Computed values

r2SCAN + harmonic transition-state theory run on Si4O5N2 on Si(001), Si dangling bond (backed by three Si, a centre of the Pb family) near the interface, 0.9 Å into the Si from interface 1, total charge 0, reaction: Si• + HF → Si-F + H (remark: one path at one site in one model; a route with other bond changes is lower; the released atom ends up bonded, not free; only H's modes are counted; no tunnelling; not checked against measurements) finished: hydrogen-to-deuterium isotope effect on the forward reaction rate at 125 °C = 4.0, hydrogen-to-deuterium isotope effect on the forward reaction rate at 400 °C = 2.3, kinetic isotope effect on the reverse rate constant, k_H/k_D, at 125 °C = 2.3, kinetic isotope effect on the reverse rate constant, k_H/k_D, at 400 °C = 1.8
r2SCAN + harmonic transition-state theory run on O vacancy near the amorphous Al2O3/amorphous InGa3Zn2O8 interface, 1.1 Å into the amorphous InGa3Zn2O8 from interface 1, total charge +1, reaction: H in the O vacancy → the vacancy + H on a nearby anion (remark: one path at one site in one model; only H's modes are counted; no tunnelling; not checked against measurements) finished: hydrogen-to-deuterium isotope effect on the forward reaction rate at 125 °C = 1.8, hydrogen-to-deuterium isotope effect on the forward reaction rate at 400 °C = 1.6, kinetic isotope effect on the reverse rate constant, k_H/k_D, at 125 °C = 4.9, kinetic isotope effect on the reverse rate constant, k_H/k_D, at 400 °C = 2.7
r2SCAN + harmonic transition-state theory run on normal Al-O bond near the interface of a-Al2O3 on a-In3GaZn2O8, 2.8 Å into the amorphous Al2O3 from interface 2, total charge 0, reaction: Al-O + H2 → Al-H + H-O (remark: one path at one site in one model; only H's modes are counted, with one too many at the saddle; no tunnelling; not checked against measurements) finished: hydrogen-to-deuterium isotope effect on the forward reaction rate at 125 °C = 1.0, hydrogen-to-deuterium isotope effect on the forward reaction rate at 400 °C = 1.2
r2SCAN + harmonic transition-state theory run on O dangling bond (backed by one Si) near the interface of SiO2 on Si0.75Ge0.25(001) strained to Si, 5.3 Å into the amorphous SiO2 from interface 1, total charge 0, reaction: O-H + H′2 → O-H′ + HH′ (remark: one path at one site in one model; the reactants have a lower arrangement; only H's modes are counted; no tunnelling; the same calculation in HSE06 missed its lab check) finished: hydrogen-to-deuterium isotope effect on the forward reaction rate at 125 °C = 3.2, hydrogen-to-deuterium isotope effect on the forward reaction rate at 400 °C = 2.6